Simulation summary

| formula | symmetry | system | method | remark | result |
|---|---|---|---|---|---|
| W(110) with 0.9 Cl per nm² on its terrace | - | etch step *WCl5 + *Cl → WCl6(g) (the W is an adatom, and takes Cl from the terrace), 1.13 nm² cell | rev-vdW-DF2//r²SCAN+rVV10 | not checked against measurements; the initial surface has a lower form | reaction energy (to the separated products) 6.70 eV; reaction energy (to the adsorbed product in its lowest form found) 3.65 eV |
| a-Al2O3 slab with 7.2 surface OH per nm² | - | reaction O-H* + Mo(NtBu)2(NMe2)2 → O-Mo(NtBu)2(NMe2)* + HNMe2 (Mo(NtBu)2(NMe2)2 = bis(tert-butylimido)bis(dimethylamido)molybdenum) at a full inhibitor layer of bis(dimethylamino)dimethylsilane (bound by SiMe2(NMe2)2 + H* → SiC4H12N* + C2H7N; 1.8 per nm²), 1.11 nm² cell, gas at 10 Pa | transition-state theory on optB88-vdW//r²SCAN+rVV10 | not checked against measurements; an unconfirmed saddle; crowded by its periodic images; one patch of a glass that a learned potential made; the slab has a lower form; with estimated vibrations | Arrhenius activation energy of the reaction from the adsorbed state (250 °C) 1.17 eV; log10 of the rate constant of the reaction from the adsorbed state in s⁻¹ (250 °C) -1.8 |
| HfSiO4 in the amorphous state | - | reaction Si-O + H2O → Si-OH + H-O of one molecule with one Si-O bond, at one 1.59 Å bond picked for a low transition state, with the attacked Si bonded to 4 O, and the leaving O to 1 Si and 1 Hf at an angle of 117° to the bond | rev-vdW-DF2 on r²SCAN+rVV10 geometries | the same calculation in r2SCAN+rVV10 missed its lab check on reaction energies; a learned potential made the glass; other bonds change too; the search is unsure in glasses with a metal; the attacked bond doesn't fully break | reaction energy (from the free gas and the empty glass, negative if favourable) -0.25 eV |
| amorphous Si3N4 with 4.3 NH2 and 4.3 NH per 100 Å² of surface | - | reaction N-H* + Hf(MeCp)2Me(OMe) → N-Hf(MeCp)2(OMe)* + CH4 (Hf(MeCp)2Me(OMe) = methoxo(methyl)bis(methylcyclopentadienyl)hafnium) at a full inhibitor layer of acetylacetone (enol) (bound by Hacac + NH2* → C5H7O2* + NH3; 3.4 per nm²), less one molecule per cell,, 1.16 nm² cell | HSE06-D3(BJ)//r²SCAN+rVV10 | not checked against measurements; its edge-sharing tetrahedra may be unusually reactive; one patch of a glass that a learned potential made; the slab has a lower form | reaction energy (from the separated reactants to the adsorbed products) 0.40 eV |
| interstitial O in amorphous Ga-Zn-O with an Ga/Zn atomic ratio of 1/5 | - | at a site where it rests at charge 0 as a peroxide ion, with O bonded to Zn at 2.03 Å, Zn at 2.04 Å, and O bonded to Zn at 1.90 Å, Zn at 2.16 Å | DFT (r2SCAN) | a learned potential made the glass; not checked against measurements, and a related check on crystals missed; a single hole may be bound too weakly; one site in one model | transition level below conduction band (0/-1) 1.24 eV; transition level below conduction band (-1/-2) 1.06 eV; transition level above valence band (0/-1) 0.08 eV; transition level above valence band (-1/-2) 0.27 eV |
| the gas-phase dissociative ionization e⁻ + PMe2(SMe) → PMe(SMe) + CH3⁺ + 2 e⁻ | - | - | B2GP-PLYP-D3(BJ)//ωB97X-D3(BJ) | not checked against measurements | thermochemical threshold energy at 0 K 12.57 eV |
| amorphous phase of In-Ga-Zn-O with 1:1:2 cation stoichiometry | - | H atom (neighbours In at 2.19 Å (which has 5 O); nearest O at 2.55 and 2.68 Å; H at 0.787 Å) at an O vacancy holding two H (charge +1; as H2; the missing O was bonded to 2 In and 2 Zn; nearest metals In at 2.1 Å, Zn at 2.3 Å, In at 2.6 Å, Zn at 3.0 Å and Ga at 3.4 Å) | LAK on r²SCAN geometries | a learned potential made the glass; it may ionize in a larger cell; this form is never the stable one in HSE06 | net s spin on the atom (in its PAW sphere) -0.006 electrons |
| AlSb | F-43m | 300 K, relaxation-time approximation | PBEsol (partly with r²SCAN force constants) + Boltzmann transport (3- and 4-phonon and isotope scattering) | - | phonon frequency (below which 10% of the heat is carried) 0.45 THz; phonon frequency (below which 50% of the heat is carried) 1.3 THz; phonon frequency (below which 90% of the heat is carried) 2.8 THz |
| Si(111), with one CH3 on each top Si atom | - | B atom (in BF2; bonded to 2 F, and to C of the surface) of reacted BF3 (split into CH3BF2 (with CH3 from the slab, with no bond to the surface) and F (on Si)), coverage 0.87 per nm² | HSE06 ΔSCF on r²SCAN+rVV10 geometries | its lab check passed, but had no case like this; other products may be lower; less sure, as electrons probably drifted into a level that the hole pulls down | core-level B 1s binding energy (from the vacuum level of the adsorbate-free surface, calibrated to one measured line) 198.14 eV |
| Al2Cu(110) slab | I4/mcm, no. 140 | outer planes as cut: Al2/Al/Cu2/Al at depths of 0.0/1.4/2.1/2.9 Å, axes: 6.0 × 6.0 × 4.9 Å | RPBE//rev-vdW-DF2 | not checked against measurements | work function 4.3 eV |
| gas-phase ZnCl⁺ production via e⁻ + Zn(SiCl3)Cl → ZnCl⁺ + SiCl3 + 2e⁻ | - | - | ωB97M-V//ωB97X-D3(BJ) | not checked against measurements | thermochemical threshold energy at 0 K 11.99 eV |
| 6-monolayer-thick MoSe2 film with AbA/BcB/CaC/AbA/BcB/CaC stacking order | - | sites lettered from the bottom, anions in capitals | DFT-LDA | not checked against measurements | mean electrostatic potential at layer 2's atoms minus layer 1's (from the bottom) -54.2 mV; mean electrostatic potential at layer 3's atoms minus layer 2's (from the bottom) -69.2 mV; mean electrostatic potential at layer 4's atoms minus layer 3's (from the bottom) -68.7 mV; mean electrostatic potential at layer 5's atoms minus layer 4's (from the bottom) -68.8 mV; mean electrostatic potential at layer 6's atoms minus layer 5's (from the bottom) -81.9 mV |
| (11-20) 180° domain wall in wurtzite Al0.333Sc0.333Ga0.333N | - | the armchair inversion boundary, one random arrangement of 240 sites | r²SCAN on r²SCAN+rVV10 geometries | not checked against measurements | wall energy 207 mJ/m²; mean barrier for the wall to move one step, held flat 200 mJ/m² |
| a-HfO2 (initially 6.7 OH/nm²) with 5.0 OH/nm² replaced by Cl | - | 1.20 nm² cell | r²SCAN+rVV10 | a rebuilt layer, which a real surface needn't reach; one patch of a glass that a learned potential made | number of broken back bonds in the cell 1 |
| gaseous GaBr3(NHMe2) | - | name: tribromo(dimethylamine)gallium | ωB97X-D3(BJ) | - | zero-point energy 2.718 eV |
| the gas-phase reaction Ti(CH3)2Cp2 → TiCp2 + C2H6 | - | - | RPBE//PBE0-D3(BJ) | not checked against measurements | reaction enthalpy at 298 K -14.4 kJ/mol |